First-principles data

| crystal | space group | system | method | remark | surface formation energy [J/m2] |
|---|---|---|---|---|---|
| SrAl2H2 | P-3m1 | (10-11) surface | r2SCAN+rVV10 | - | 0.97 |
| CsPt2P2 | I4/mmm | (105) surface | DFT (PBE) | perhaps lowered by a distortion | 0.28 |
| Al$_3$BPN$_3$(10$\bar{1}$0) surface | P3m1 | - | r2SCAN meta-GGA | may be polar | 2.42 |
| CdI(001) surface | P2$_1$/m | - | r2SCAN+D4 | - | 0.09 |
| Ba$_{12}$Ni$_7$(10$\bar{1}$0) surface | R$\bar{3}$m | - | r2SCAN meta-GGA | perhaps lowered by a distortion | 0.31 |
| Pt3P2 | P6/mmm | (11-20) surface, another cut | r2SCAN meta-GGA | - | 0.99 |
| BaNiSn$_2$(010) surface | Cmcm | without spin polarization | r2SCAN meta-GGA | - | 0.74 |
| ThHf2Bi | Cmcm | (010) surface | r2SCAN meta-GGA | - | 1.24 |
| BaCu4Al | Cmmm | (100) surface | r2SCAN meta-GGA | - | 0.85 |
| LiYPtSb | F-43m | (100) surface | r2SCAN meta-GGA | perhaps lowered by a distortion | 0.17 |
| AuBe$_2$(111) surface | Fd$\bar{3}$m | alternate slab termination | DFT (PBE) | - | 1.50 |
| Hg5In5As6Se4 | P-4m2 | (001) surface | DFT (PBE) | - | 0.13 |
| LaMg2PdSi | I4/mmm | (001) surface | r2SCAN meta-GGA | - | 0.58 |
| Pa$_3$O$_4$N$_2$Br(0001) surface | R$\bar{3}$m | alternate slab termination | DFT (PBE) | may be polar | 0.74 |
| LiPt(10$\bar{1}$1) surface | P$\bar{6}$m2 | - | DFT (PBE) | - | 1.28 |
| TaMo$_7$N$_{12}$(001) surface | Cm | - | r2SCAN meta-GGA | - | 2.43 |
| Ba$_3$AsN(11$\bar{2}$0) surface | P6$_3$/mmc | - | r2SCAN+rVV10 | - | 0.65 |
| Sc$_2$Hf$_2$HO(102) surface | P$\bar{4}$m2 | - | DFT (PBE) | - | 1.15 |
| Ba$_3$InN(100) surface | Pm$\bar{3}$m | - | r2SCAN+rVV10 | - | 0.45 |
| LaTc$_3$B$_2$(10$\bar{1}$0) surface | P6/mmm | - | DFT (PBE) | - | 1.83 |
| Au$_3$In(021) surface | Pmmn | - | r2SCAN+rVV10 | - | 0.92 |
| rock-salt lanthanum monoxide(331) surface | - | - | DFT (PBE) | - | 1.04 |
| MoAl$_{12}$(111) surface | Im$\bar{3}$ | - | r2SCAN meta-GGA | - | 1.30 |
| Ti$_2$AlN(10$\bar{1}$3) surface | P6$_3$/mmc | - | r2SCAN+rVV10 | - | 2.43 |